Computed values

When a two-dimensional structure of BN (isotropic in-plane strain of +2.4%) is calculated with DFT (PBE), the ionization potential is 5.90 eV.
We ran PET-OMat-S (machine-learned potential) on CsCl-type CuZr and found that its volume is 17.4 Å^3/atom.
We ran PET-OMat-S (machine-learned potential) on B1 TiC and found that its heat of formation is -0.87 eV atom⁻¹. As measured, TiC (Fm-3m) has a formation enthalpy of -43.9 kcal/mol (cubic face-centered).
When ZnB4In [Pmmm] is calculated with DFT (PBE) (remark: doubtful: it includes the strain energy of another functional's geometry), the heat of formation is 0.48 eV atom⁻¹.